Computed values

- FePd$_{7}$ in Fm$\bar{3}$m, cubic, under biaxial strain of +2.25% in the (110) plane: DFT-LDA E$_{strained}$ − E$_{unstrained}$ 14.82 meV/atom, average in-plane stress (tensile positive) 7.513 GPa
- Sc$_{5}$Pt$_{4}$Li in P4/mmm, tetragonal, under biaxial strain of -1.6% in the (001) plane: PET-OMAD-S (machine-learned potential) E$_{strained}$ − E$_{unstrained}$ 3.640 meV/atom, average in-plane stress (tensile positive) -1.959 GPa
- BiN$_{2}$F$_{5}$ in Immm, orthorhombic, under biaxial strain of -1.5% in the (100) plane: rev-vdW-DF2 E$_{strained}$ − E$_{unstrained}$ 1.602 meV/atom, average in-plane stress (tensile positive) -0.298 GPa
- AuCu$_{2}$Li in I$\bar{4}$m2, tetragonal, under biaxial strain of +1.6% in the (110) plane: PET-OMAD-S (machine-learned potential) E$_{strained}$ − E$_{unstrained}$ 3.717 meV/atom, average in-plane stress (tensile positive) 2.866 GPa
- MgLu$_{3}$Rh$_{3}$Cu$_{2}$ in Amm2, orthorhombic, under biaxial strain of -1.6% in the (001) plane: PET-OMat-S (machine-learned potential) E$_{strained}$ − E$_{unstrained}$ 4.342 meV/atom, average in-plane stress (tensile positive) -2.406 GPa
- K2NiF4-type Ba$_{2}$ZrO$_{4}$, +1% uniaxial deformation along [001]: rigid-ion Morse (force field) E$_{strained}$ − E$_{unstrained}$ 0.929 meV/atom, σ$_{uniaxial}$ (tensile > 0) 1.718 GPa
- Ga2NSb in P3m1, +3% shear strain between [1-100] and [0001]: DFT (PBEsol) (remark: doubtful) E$_{strained}$ − E$_{unstrained}$ 0.452 meV/atom
- In3ScO6 in R-3, +3.6% shear strain between [11-20] and [0001]: DFT (PBEsol) E$_{strained}$ − E$_{unstrained}$ 3.331 meV/atom, shear stress 2.301 GPa
- In$_{4}$BAs$_{3}$Sb$_{2}$ in R3m, rhombohedral, under biaxial strain of +0.5% in the (11$\bar{2}$0) plane: BEEF-vdW E$_{strained}$ − E$_{unstrained}$ 0.367 meV/atom, average in-plane stress (tensile positive) 0.440 GPa
- AlBSb$_{2}$ in R3m, rhombohedral, under biaxial strain of +2.25% in the (10$\bar{1}$0) plane: MACE-MPA-0 (machine-learned potential) E$_{strained}$ − E$_{unstrained}$ 7.984 meV/atom, average in-plane stress (tensile positive) 2.376 GPa
- TiVO$_{4}$ in Pmc2$_{1}$, orthorhombic, under biaxial strain of +1.5% in the (001) plane: SevenNet-0 (machine-learned potential) E$_{strained}$ − E$_{unstrained}$ 2.663 meV/atom, average in-plane stress (tensile positive) 1.726 GPa
- TaNb$_{2}$MoC$_{4}$ in Cm, monoclinic, strained +1.8% in shear between [100] and [010]: PET-OMat-S (machine-learned potential) E$_{strained}$ − E$_{unstrained}$ 2.474 meV/atom, shear stress 3.894 GPa